Calculated properties

orthorhombic CoRuTaTi [Pmmm], point defect Pd(Co), 1 in 8 by HSE06 → DOS within ~0.4 eV of EF 0.335 states/eV per atom, spin polarization near EF 24.72 %, total magnetic moment per cell 14.75 μB, largest local magnetic moment (spin contribution) 1.880 μB
tetragonal Ga2Ag2Ca [P4/nmm] by SOGGA → DOS within ~0.4 eV of EF 0.443 states/eV per atom
tetragonal AuGeAs2 [I-42d] by BLYP → DOS within ~0.4 eV of EF 0.412 states/eV per atom
hcp aluminum by r2SCAN → DOS within ~0.4 eV of EF 0.389 states/eV per atom
C11b Cr2Al [I4/mmm], Zn substituting for Cr, 1 in 18 by HSE06 → DOS within ~0.4 eV of EF 0.428 states/eV per atom
monoclinic Ni7CoGe4 [Pm], neutral point defect V(Ge) (site 2 of 4), 24-atom cell by HSE06 → DOS within ~0.4 eV of EF 0.405 states/eV per atom
orthorhombic PtRh2V [Ama2], neutral point defect Rh(V), 32-atom cell by HSE06 → DOS within ~0.4 eV of EF 0.702 states/eV per atom
triclinic Hf4S3Se3Te2 [P1], neutral point defect Te(Se) (site 2 of 3), 24-atom cell by r2SCAN → DOS within ~0.4 eV of EF 0.174 states/eV per atom
tetragonal Sn3AuPt4La2 [P-4m2], neutral point defect V(Sn) (5-fold site), 30-atom cell by HSE06 → DOS within ~0.4 eV of EF 0.458 states/eV per atom
BaAgAl3 [I4mm], neutral Al vacancy (4-fold site), 25-atom cell by v2-sregTM → DOS within ~0.4 eV of EF 0.427 states/eV per atom
cubic Zr3MgN [Pm-3m], point defect P(N), 1 in 8 by PBEsol → DOS within ~0.4 eV of EF 0.594 states/eV per atom
Sr2MgPd4Si3 [P-4m2] by PBEsol → DOS within ~0.4 eV of EF 0.524 states/eV per atom